gas-phase reaction SiMe3(NHtBu) → SiMe3(NH2) + Me2C=CH2
functional: ωB97M(2)//PBE0-D3(BJ)
remark: not checked against measurements
ΔrH(298 K): 62.3 kJ mol⁻¹

the fcc Rh(111) / 4 atomic planes of hcp Re(0001) / fcc Rh(111) junction, listed from the bottom up, strained by up to 1.7%, close-packed rows parallel, the two leads aligned
functional: r2SCAN meta-GGA
remark: an idealized interface; a lower structure may exist
interlayer spacing at the Re/top Rh interface: 2.14 Å
shortest rhenium–rhodium distance between the rhenium and the rhodium on top of it: 2.65 Å

Pca21-phase HfO2 with tin on 6.25% of its cation sites and charge-uncompensated vacancies on 1.56% of its O sites, stress-free, Hf30Sn2O63 SQS supercell, one configuration
functional: r²SCAN+rVV10
remark: not checked against measurements
a-axis lattice parameter: 5.243 Å
unit-cell edge b: 5.008 Å
c-axis lattice parameter: 5.054 Å

clean TiN(100), reaction MoOCl4 → MoOCl3* + Cl* at a full inhibitor layer of acetylacetone (enol) (bound by Hacac → C5H7O2* + ½ H2; 3.4 per nm²), 1.78 nm² supercell, gas pressure 10 Pa
functional: transition-state theory on r²SCAN+rVV10
remark: not checked against measurements; a product has no bond to the surface, and might desorb; each molecule is taken to wait as the bound ion; its electronic state is in doubt; with estimated vibrations
decadic logarithm of the reverse reaction rate constant, k in s⁻¹, at 400 °C: 4.0

Ge-Ge scission by HF2⁻(aq) (Ge model cluster: Ge(GeH3)2F-GeH3), 3 additional explicit H₂O, etchant at 1 mol L⁻¹, associative reaction path
functional: ωB97M-V/C-PCM//B3LYP-D4
remark: this method missed its lab check
ΔG of the reactant complex vs. separated reactants (25 °C): 23.2 kJ mol⁻¹
ΔG of the first intermediate (adduct) vs. separated reactants at 25 °C: 23.0 kJ mol⁻¹
Gibbs free energy of the second intermediate (bond cleaved, new group on the central atom) relative to the separated reactants at 25 °C: 120.4 kJ mol⁻¹
Gibbs free energy of the product complex relative to the separated reactants at 25 °C: 13.2 kJ mol⁻¹

amorphous Al2O3 with 7.2 OH per nm², reaction Hf(NEtMe)4 → Hf(NEtMe)3* + NEtMe* (Hf(NEtMe)4 = tetrakis(ethylmethylamido)hafnium), 2.22 nm² cell
functional: HSE06-D3(BJ)//r²SCAN+rVV10
remark: not checked against measurements; one patch of a glass that a learned potential made; the slab has a lower form
E(adsorbed products) − E(separated reactants), with the surface annealed: -1.50 eV

methylated silica glass (SiCOH) with three Si atoms per methyl group (simulation cell Si30C10O55H30), reaction Si-O + NH3 → Si-NH2 + H-O of one molecule with one Si-O bond, single typical site: bond length 1.61 Å, Si under attack with 4 O neighbors, departing O with 2 Si neighbors and a bond angle of 132°
functional: r²SCAN+rVV10
remark: the glass is a bond-switching model
calculated Eg (Γ point, unreacted cell without the molecule): 6.20 eV
calculated cell bandgap at the Γ point with the molecule adjacent, prior to reaction: 4.65 eV
calculated transition-state band gap at Γ: 5.29 eV
calculated Γ–Γ gap of the periodic cell in the product configuration: 5.79 eV

the gas-phase dissociative electron attachment e⁻ + CF2CFCF2 → C2F3⁻ + CF2, parent molecule: pentafluoroallyl radical
functional: ωB97M-V//ωB97X-D3(BJ)
remark: not checked against measurements
thermochemical threshold at 0 K: 0.85 eV

silicon vacancy on the silicon-terminated (0001) face of CaSi2 (R-3m), lowest-energy termination, no surface reconstruction
functional: r²SCAN + transition-state theory with r²SCAN vibrations
remark: this method missed its lab check on pure metals' adatoms; this ideal face wouldn't be stable in equilibrium
base-10 logarithm of the defect diffusion coefficient (cm²/s) at 300 °C: -4.9
log₁₀ δD (surface mass transport, cm³/s, 100 °C, stoichiometric): -28.1
log₁₀ δD (surface mass transport, cm³/s, 300 °C, stoichiometric): -21.0
log₁₀ δD (surface mass transport, cm³/s, 400 °C, stoichiometric): -19.1

gas-phase dissociation Mo(NtBu)2(OH) → Mo(NtBu)2 + OH
functional: PBE0-D3(BJ)//ωB97X-D3(BJ)
remark: not checked against measurements; a ground state's spin is unsure
dissociation energy at 0 K: 4.71 eV

α-cristobalite SiO2 (101) with silanol number αOH = 4.9 nm⁻² (single silanols), Hf atom (in Cl2Hf; bonded to 2 Cl, and to 2 O of the surface) of the adsorbed product of the step O-H* + O-HfCl3* → (O)2HfCl2* + HCl (earlier: HfCl4 binds at O-H and loses Cl as HCl), adsorbed at an areal density of 0.61/nm²
functional: r²SCAN ΔSCF on r²SCAN+rVV10 geometries
remark: not checked against measurements; the product may have lower forms; less sure for a transition metal in a compound
Hf 4f7/2 BE shift from Hf with 4 bonded Cl neighbors in HfCl4 vapor: -0.97 eV
initial-state part of BE(Hf 4f7/2) − BE(4f7/2 of Hf bonded to 4 Cl in HfCl4 gas): -0.51 eV
final-state term of ΔBE(Hf 4f7/2) vs. gas-phase HfCl4 (reference Hf bonded to 4 Cl): -0.46 eV

initially bare Al(100), after adsorbing 6.3 H per nm², removal of one surface atom as AlH3(g), 1.27 nm² cell
functional: r²SCAN+rVV10
remark: not checked against measurements; an upper bound
energy cost of removal at the easiest site found, with any ligands abstracted from the surface: 2.10 eV

TiCl adsorbed on Al-terminated Al3Ti(110)
functional: rev-vdW-DF2
nearest surface Al distance from adsorbate Ti: 2.64 Å
Ti–Cl bond length in the adsorbate: 2.22 Å

TiSi (space group Pnma), (201) surface, outer planes as cut: Si/TiSi/Ti/Ti at depths of 0.0/0.6/1.2/1.3 Å, axes: 6.5 × 3.6 × 5.0 Å
functional: RPBE//rev-vdW-DF2
remark: not checked against measurements
specific surface energy: 2.15 J/m^2

gallium(III) nitride, Ga-site Pb (PbGa), q = +1, w/o free-carrier scattering, directional avg.
functional: r²SCAN + T-matrix and Boltzmann transport
remark: this method missed its lab check on dopants that give free carriers; the defect's scattering is probably a little low
phonon thermal conductivity at 300 K and a defect density of 1 × 10¹⁷ cm⁻³: 239 W m⁻¹ K⁻¹
lattice thermal conductivity at 300 K for a defect concentration of 1 × 10¹⁸ cm⁻³: 231 W m⁻¹ K⁻¹
lattice thermal conductivity at 300 K for a defect concentration of 1 × 10¹⁹ cm⁻³: 189 W m⁻¹ K⁻¹
kph (300 K, defect conc. 1e20 cm⁻³): 98.0 W m⁻¹ K⁻¹
lattice thermal conductivity κL (300 K, 1e21 defects/cm³): 30.5 W m⁻¹ K⁻¹

pair of neutral Al and Ta atoms in vacuum, most stable electronic state found within the spin-unrestricted approach
functional: scalar-relativistic r²SCAN
number of spin-up minus spin-down electrons with the atoms 1.2 Å apart: 2
number of spin-up minus spin-down electrons with the atoms 1.3 Å apart: 2
number of spin-up minus spin-down electrons with the atoms 1.4 Å apart: 2
number of spin-up minus spin-down electrons with the atoms 1.5 Å apart: 2
number of spin-up minus spin-down electrons with the atoms 1.6 Å apart: 2
number of spin-up minus spin-down electrons with the atoms 1.8 Å apart: 2

Br⁺ + Ni + 2e⁻ channel in the electron ionization of gas-phase NiBr
functional: ωB97M-V//ωB97X-D3(BJ)
remark: not checked against measurements; includes a large, rough spin-orbit shift
thermochemical threshold at 0 K: 15.16 eV

product complex of the gas-phase ligand exchange Al(CH3CH(CH3)O)(CH3)2 + SiH2Cl2 → Al(CH3CH(CH3)O)(CH3)Cl + SiH2ClCH3, singlet state
functional: ωB97X-D3(BJ)
Al-C bond length (bond that breaks during the reaction): 3.81 Å
Al-C Mayer bond order (bond broken by the reaction): 0.00
Si-Cl bond length (bond that breaks during the reaction): 4.39 Å
Si-Cl Mayer bond order (bond broken by the reaction): 0.00
Al-Cl bond distance (bond that forms during the reaction): 2.13 Å
Al-Cl MBO (bond formed on reaction): 1.10

a free-standing (001) film of 6 cation layers cut from polar orthorhombic (Pca21) ZrO2, polar axis c, at +3% biaxial strain, with 1 × (OH⁻ added on the positive face and H⁺ added on the negative face) per 28 Å² cell
functional: HSE06 on r²SCAN+rVV10 geometries
remark: this method missed its lab check; sensitive to the arrangement of H; the k-mesh can miss a band edge
IP (bulk VBM, P⁺ surface): 7.54 eV
bulk-based ionization potential (IP) of the negative polar face: 7.00 eV

amorphous indium gallium oxide with an atomic In:Ga ratio of 3:1, O atom (neighbours Ga at 1.81 Å (which has 4 O), In at 2.04 Å (5 O), In at 2.22 Å (6 O); 2.91 Å from the defect) at an O vacancy holding one H (charge -1; as H on metal; the missing O was bonded to 1 In and 2 Ga; nearest metals Ga at 1.8 Å, In at 2.0 Å, Ga at 2.7 Å, Ga at 3.0 Å and Ga at 3.5 Å)
functional: r2SCAN meta-GGA
remark: such values missed their lab check; a learned potential made the glass; it may ionize in a larger cell; metals trap two of the electrons, and in HSE06 such forms are almost never as stable as charge +1
C_Q (e²qQ/h) of ¹⁷O: 5.27 MHz
η (EFG): 0.12

amorphous phase of In-Ga-Zn-O with 5:1:6 cation stoichiometry, Zn atom (bonded to 6 O; to 5 O without the defect; 2.45 Å from the defect) at interstitial H (charge -1; as a hydroxyl; nearest metals Zn at 2.5 Å, In at 2.6 Å, In at 2.6 Å, Ga at 2.7 Å and Zn at 2.9 Å)
functional: LAK on r²SCAN geometries
remark: such values missed their lab check; a learned potential made the glass; it may ionize in a larger cell; metals trap two of the electrons, and in HSE06 such forms are almost never as stable as charge +1
⁶⁷Zn NQCC (C_Q): 4.9 MHz

defect complex of an oxygen vacancy and an added hydrogen atom near the a-HfO2/a-InGa3Zn2O8 heterointerface, in the amorphous HfO2, 1.0 Å away from interface 1
functional: r2SCAN meta-GGA
remark: one site in one model; not checked against measurements
binding energy Eb referenced to an isolated H atom, positive for a bound state, with the defect charge unchanged at +1: 3.67 eV

low-density amorphous InGaZnO4 (5.24 g/cm³), H atom (neighbours Ga at 1.58 Å (which has 4 O); nearest O at 2.30 and 2.60 Å) at interstitial H (charge -1; as H on metal; nearest metals Ga at 1.6 Å, In at 2.7 Å, Ga at 2.7 Å, Ga at 2.9 Å and Zn at 2.9 Å)
functional: HSE06 on r²SCAN geometries
remark: such values missed their lab check, which had only other elements; a learned potential made the glass; usually not the lowest form at this charge
²H C_Q: 0.067 MHz
η (EFG): 0.10

gaseous RuF2(NH2), name: amidodifluororuthenium
functional: ωB97X-D3(BJ)
remark: a ground state's spin is unsure
Hirshfeld atomic charge of Ru: 0.63 e
Hirshfeld partial charge on each fluorine atom: -0.30 e
Hirshfeld charge of the amido ligand: -0.01 e
spin population (Hirshfeld) of the ruthenium atom: 0.98
Hirshfeld Nα − Nβ for each F atom: 0.01
Hirshfeld spin population on the NH2 ligand: 0.01